CaAlSiN3 (P21) / r²SCAN+D3(BJ) / hole mass (harmonic mean over directions): 1.699 m_e